| Crystal | Symmetry | Method | Result |
|---|---|---|---|
| Ca2 Se4 Sn1 | Cmmm | r2SCAN+rVV10 | energy offset between the first and second valence bands 0.12 eV |
| Ge6 Mn6 Tb1 | P6/mmm | r²SCAN | density of states at the Fermi level 0.26 per eV per atom |
| Au1 In5 Rh4 | P4/mmm | r²SCAN | orbital-resolved DOS at EF for Rh 4d (eV⁻¹ per Rh atom) 0.48; orbital-resolved DOS at EF for Au 5d (eV⁻¹ per Au atom) 0.074; orbital-resolved DOS at EF for In 5s (eV⁻¹ per In atom) 0.042; orbital-resolved DOS at EF for In 5p (eV⁻¹ per In atom) 0.19 |
| Hf3TiV8 | Cm | r²SCAN | Bader partial charge averaged over Hf sites 0.97 e; Bader partial charge averaged over Ti sites 1.08 e; Bader partial charge averaged over V sites -0.50 e |